{"formula": "BaPtSi₃", "sg": "I4mm", "case": "neutral Pt on the Si site (Pt_Si) (5-fold site), 25 atoms per supercell", "xc": "HSE06", "average DOS within approximately ±0.4 eV of the Fermi level [states/eV per atom]": 0.258}
{"formula": "CuAl₃", "sg": "P-3m1", "case": "Al-site In (In_Al) (site 5 of 7), In doping level: 2.08%", "xc": "r²SCAN-L", "average DOS within approximately ±0.4 eV of the Fermi level [states/eV per atom]": 0.363}
{"formula": "Cs3MoO3F3", "sg": "R3", "case": "Nb substituting for Mo, 1 in 4", "xc": "HISS", "theoretical largest gap near EF [eV]": 3.750, "theoretical gap between the highest occupied and lowest unoccupied levels [eV]": 2.000, "total spin moment ms of the cell [μ_B]": 1, "largest local magnetic moment (spin contribution) [μ_B]": 0.374}
{"formula": "ZrCoSi₂", "sg": "Immm", "case": "Zr-site Hf (Hf_Zr) (14-fold site), sublattice concentration 1/8", "xc": "r²SCAN", "substitution energy E_sub [eV]": 0.36}
{"formula": "Sc₃Cu₃SiGe₂", "sg": "P31m", "case": "Cu-site Au (Au_Cu), sublattice concentration 1/9", "xc": "mBEEF", "remark": "doubtful: it includes the strain energy of another functional's geometry", "substitution energy E_sub [eV]": -0.58}
{"formula": "TiPtCuAl", "sg": "F-43m", "case": "(110) surface, 6.5 Å thick layer", "xc": "PET-OMat-S (machine-learned potential)", "surface energy per unit area [J/m2]": 1.59}
{"formula": "Ga₂Al₂NP₃", "sg": "Cm", "case": "(010) surface, 9.1 Å thick layer", "xc": "LDA", "ionization potential [eV]": 5.49}
{"formula": "TaNbCo₃Al₃", "sg": "P4mm", "case": "Co-site Ni (Ni_Co) (next to 4 Al, 4 Co and 4 Ta), sublattice concentration 1/12", "xc": "r²SCAN", "a-axis lattice constant [Å]": 3.859, "c lattice constant [Å]": 7.559, "mean dopant–neighbour distance over the 12 closest atoms [Å]": 2.682, "relative variation of the volume per atom [%]": -0.016}